{"compound": "RuGe", "space_group": "P213, No. 198", "method": "HSE06+D3", "magnetic moment per atom [μ_B/atom]": 0.0}
{"compound": "CaCo2Si3", "space_group": "Cmcm", "method": "r2SCAN meta-GGA", "magnetic moment per atom [μ_B/atom]": 0.0}
{"compound": "Sr3MnTiO7", "space_group": "Cmcm", "method": "r²SCAN+U", "magnetic moment per atom [μ_B/atom]": 0.0}
{"compound": "Sr2AuGe2", "space_group": "C2/m, No. 12", "method": "DFT-LDA", "magnetic moment per atom [μ_B/atom]": 0.0}